Measurements on Na2GeSe3 (monoclinic, second modification) find a density of 3.72 g/cm³ (X-ray density). At the r2SCAN+rVV10 level, orthorhombic Na2GeSe3 (space group Cmc2_1) shows a density of 3.48 g/cm³, an energy above competing phases of 45 meV/atom and a cohesive energy of 3.25 eV/atom.
Measurements on K2ZnO2 (Ibam) find a density of 3.36 g/cm³ (orthorhombic). At the DFT (r2SCAN) level, orthorhombic potassium zinc oxide K2ZnO2 (space group Ibam) shows a density of 3.49 g/cm³, an energy above competing phases of -18 meV/atom and a cohesive energy of 3.25 eV/atom.